{"formula": "Sc6Cu5Ge", "sg": "No. 71", "xc": "DFT-r2SCAN", "mean Bader charge on scandium atoms [e]": 1.50, "mean Bader charge on copper atoms [e]": -1.44, "mean Bader charge on germanium atoms [e]": -1.80}
{"formula": "Ba2Pd2Bi", "sg": "No. 71", "xc": "r2SCAN+rVV10", "mean imaginary part of the interband dielectric function from 800 to 2500 nm": 14}
{"formula": "C11H13ClN2O5S", "sg": "No. 2", "xc": "r2SCAN+rVV10", "principal component of the electric field gradient at the sulfur site [×10²¹ V/m²]": 2.77, "(V_xx − V_yy)/V_zz at the S site": 0.27, "abs(C_Q) for S [MHz]": 4.64, "highest S NQR frequency [MHz]": 2.35, "principal component of the electric field gradient at the chlorine site [×10²¹ V/m²]": 35.0, "(V_xx − V_yy)/V_zz at the Cl site": 0.06}
{"formula": "LaAuN", "sg": "P4/nmm", "xc": "DFT-r2SCAN", "formation energy per atom [eV atom⁻¹]": -1.01}
{"formula": "RhCuB", "sg": "No. 43", "xc": "DFT-r2SCAN", "free-carrier plasma frequency [eV]": 3.06, "√⟨v_F²⟩ [×10⁵ m/s]": 4.20, "product of electrical resistivity ρ and carrier mean free path λ [×10⁻¹⁶ Ω m²]": 24.0, "ω_p,min [eV]": 2.57, "max. plasma freq. [eV]": 3.29, "figure of merit ρλ along the optimal transport axis [×10⁻¹⁶ Ω m²]": 19.4}
{"formula": "MgPt7Sn2P2", "sg": "I4/mmm", "xc": "DFT-r2SCAN", "hyperbolic window width [eV]": 0.00, "mean imaginary part of the interband dielectric function from 800 to 2500 nm": 46}
{"formula": "Sr12Zn6Al", "sg": "No. 204", "xc": "DFT-r2SCAN", "bulk modulus [GPa]": 19}
{"formula": "Ba3ZrV2O9", "sg": "C2", "xc": "r2SCAN+U", "first-neighbor distance r(V–O) [Å]": 1.80, "first-neighbor distance r(Zr–O) [Å]": 2.09, "first-neighbor distance r(Ba–O) [Å]": 2.78}